Crystal, Symmetry, Case, Theory, Remark, Result, experimental value
C38-type MnAlGe, -, "Ga incorporated on the Ge sublattice, 1 in 8", PBEsol+DMFT, -, maximum long-time d-shell magnetic moment in the paramagnetic phase 1.922 Bohr magnetons; maximum short-time (τ = 0) d-shell moment 2.559 Bohr magnetons, -
TaIrCoAl, R3m, "neutral Co-on-Ir antisite, 32-atom cell", PBEsol, -, M_tot per cell 0.001 Bohr magnetons; largest atomic spin magnetic moment 1.321 Bohr magnetons, -
ZnSe, Cmc21, -, PBE0, -, calculated band gap Eg 3.01 eV, ZnSe (F-43m): band gap 2.58 eV (298 K)
Ca5Mg, P-62m, "neutral vacant Mg site, 36-atom cell", r²SCAN+D3(BJ)-ATM, -, density of states N(E) averaged over approximately EF ± 0.4 eV 1.067 states/eV per atom, -
HfZr3N, Pm-3m, -, AM05, -, density of states N(E) averaged over approximately EF ± 0.4 eV 0.867 states/eV per atom, -
HfZr2S5Te, P1, -, r²SCAN+D3(BJ), -, calculated band gap Eg 0.95 eV, -
Sc2NO, R-3m, "neutral vacant O site, 28-atom cell", r2SCAN, -, average outward movement of the atoms coordinating the defect site 0.029 Å; maximum displacement of a host atom from its unrelaxed position 0.034 Å, -
TaNbWSi6, Fmm2, "(100) face, 6.9 Å film", r2SCAN, -, average nearest-neighbor distance ⟨dNN⟩ 2.565 Å; height difference between the highest and lowest nuclei in the film 4.663 Å; minimum atomic pair distance r_min 2.474 Å, -
Zr2Se3Te, -, "neutral vacant Se site (site 1 of 3) in a sheet, 36-atom cell", HSE06, -, calculated largest eigenvalue gap in the neighborhood of the Fermi level 0.939 eV; calculated energy gap between occupied and unoccupied states 0.000 eV, -
stannite-type Cu2CdSnTe4, -, "Zn incorporated on the Cd sublattice, 1 in 4", HISS, doubtful, calculated largest eigenvalue gap in the neighborhood of the Fermi level 0.892 eV, -
In2Al2GaP3S3, Pmm2, -, PBEsol, -, "polycrystalline longitudinal sound velocity 4.701 km s⁻¹; speed of sound (shear waves, polycrystal) 2.600 km s⁻¹; Debye temperature from elastic wave velocities 304.0 K", -
ScGaN2, R-3m, "neutral vacant Ga site, 28-atom cell", BEEF-vdW, -, M_tot per cell 1.092 Bohr magnetons; largest atomic spin magnetic moment 0.104 Bohr magnetons, -
In2Ga2P3As, Pm, "neutral Ga-on-P antisite (site 3 of 6), 32-atom cell", HISS, -, calculated largest eigenvalue gap in the neighborhood of the Fermi level 0.392 eV; calculated energy gap between occupied and unoccupied states 0.000 eV, -
MgLaAgIn, F-43m, "Sn incorporated on the In sublattice, 1 in 8", r2SCAN, -, substitutional energy -0.20 eV, -
Cs2AgF4, I4/mmm, "(100) face, 11.1 Å film", r2SCAN, -, average nearest-neighbor distance ⟨dNN⟩ 2.393 Å; height difference between the highest and lowest nuclei in the film 8.893 Å; minimum atomic pair distance r_min 2.032 Å, -
TiNbWRu, Pmmm, "neutral Ru-on-W antisite, 32-atom cell", PBEsol, -, density of states N(E) averaged over approximately EF ± 0.4 eV 0.560 states/eV per atom, -
MnFeAl, I4mm, -, PBEsol, without LO-TO splitting, maximum zone-center phonon frequency (no LO-TO splitting) 366 1/cm, -
Zr3TiSeTe7, P3m1, "Bi incorporated on the Te sublattice (site 6 of 7), 1 in 21", r²SCAN+rVV10, -, density of states N(E) averaged over approximately EF ± 0.4 eV 0.412 states/eV per atom, -
TlInCdGeSe4, I222, -, PBEsol, -, highest Γ-point phonon frequency of the simulation cell 262.7 1/cm, -
ZnSnSi2O7, C2/c, "Al substituting for Zn, 1 in 4", HSE06, -, "a 6.528 Å; b lattice parameter 8.318 Å; cell parameter along the c axis 9.351 Å; ⟨dNN⟩ (dopant site, 6-fold coordination) 1.931 Å; lattice volume change on a per-atom basis -0.519 %", -
InGa3P3As, R3m, "(11-20) face, 4.0 Å film", HSE06, -, calculated band gap Eg 2.51 eV, -
LaPt3B, P4mm, "Au incorporated on the Pt sublattice (9-fold site), 16.7% Au", r2SCAN, -, a 4.040 Å; cell parameter along the c axis 5.225 Å; average distance from the dopant site to its nearest neighbor 2.308 Å; lattice volume change on a per-atom basis 1.660 %, -
ZrPd2P2, P-3m1, "neutral C interstitial, 30-atom cell", r2SCAN, -, density of states N(E) averaged over approximately EF ± 0.4 eV 0.503 states/eV per atom, -
Ti2Ru, I4/mmm, "vanadium incorporated on the Ti sublattice, 1 in 18", r2SCAN, -, "a 3.068 Å; cell parameter along the c axis 9.587 Å; ⟨dNN⟩ (dopant site, 14-fold coordination) 2.861 Å; lattice volume change on a per-atom basis -0.846 %", -